First-principles data

r2SCAN+rVV10 predicts that a freestanding HfO2 membrane with (101) faces and 8 cation layers, derived from the polar oIII polymorph (Pca2_1) (polarization along c, HCl adsorbed on both sides, 1 per side per 36 Å² surface cell) (remark: not checked against measurements; it may have no barrier to the lower form; sensitive to the arrangement of H; only metastable; the k-mesh can miss a band edge) has an ionisation energy (polarization's positive face) of 6.00 eV, an ionisation energy (polarization's negative face) of 8.30 eV, an electron affinity (polarization's positive face) of 2.75 eV, an electron affinity (polarization's negative face) of 5.06 eV and a computed band gap (counting any surface states) of 3.25 eV.

one-shot HSE06 on r2SCAN+rVV10 orbitals and geometries gives a freestanding (10-10)-oriented film of wurtzite AlN (P63mc, 3 cation layers thick) (clean surface) (remark: not checked against measurements; it may have no barrier to the lower form; only metastable; the k-mesh can miss a band edge) an ionisation energy (mean of both faces) of 6.49 eV, an electron affinity (mean of both faces) of 2.67 eV and a computed band gap (counting any surface states) of 3.82 eV.

one-shot HSE06 on r2SCAN+rVV10 orbitals and geometries gives a free-standing TiO2(110) thin film (rutile, P42/mnm, 4 cation layers) ((2×1) cell, 1 NH3(ads)/38 Å² on each side) (remark: this method missed its lab check; sensitive to the arrangement of H; the k-mesh can miss a band edge) an ionisation energy (from the bulk band edge, mean of both faces) of 6.27 eV.

one-shot HSE06 on r2SCAN+rVV10 orbitals and geometries gives a free-standing (101) film of 6 cation layers cut from rutile (P42/mnm) SnO2 (with 1 × (O replaced by 2 F) on each face per 27 Å² cell) (remark: this method missed its lab check; the k-mesh can miss a band edge) an ionisation energy (from the bulk band edge, mean of both faces) of 9.98 eV.

r2SCAN+rVV10 gives an unsupported 6-cation-layer Hf0.5Zr0.5O2 (100) slab cleaved from the monoclinic P21/c phase (alternating planes of hafnium and zirconium, 1 by 2 cell, pristine surfaces) (remark: the same calculation in HSE06 missed its lab check; the k-mesh can miss a band edge) an ionisation energy (from the bulk band edge, mean of both faces) of 7.83 eV.

one-shot HSE06 on r2SCAN+rVV10 orbitals and geometries predicts that a vacuum-separated ZrO2 (211) slab containing 5 cation planes and constructed from the antipolar orthorhombic structure (space group Pbca) (10.1 × 5.3 × 5.1 Å cell setting, +3% equibiaxial strain, adsorbate-free) (remark: not checked against measurements; the k-mesh can miss a band edge) has an ionisation energy (mean of both faces) of 7.68 eV, an electron affinity (mean of both faces) of 2.20 eV and a computed band gap (counting any surface states) of 5.48 eV.

one-shot HSE06 on r2SCAN+rVV10 orbitals and geometries gives a β-Ga2O3(100) slab in vacuum (6 cation layers, bulk space group C2/m) (bare slab, lateral cell dimensions optimized, areas based on the original cut, indices in the 12.2 × 3.0 × 5.8 Å basis) (remark: this method missed its lab check; the k-mesh can miss a band edge) an ionisation energy (from the bulk band edge, mean of both faces) of 8.21 eV.

r2SCAN+rVV10 gives a free-standing (100) film of 4 cation layers cut from rutile (P42/mnm) GeO2 (bare) (remark: not checked against measurements; the k-mesh can miss a band edge) an ionisation energy (mean of both faces) of 8.86 eV, an electron affinity (mean of both faces) of 5.91 eV and a computed band gap (counting any surface states) of 2.95 eV.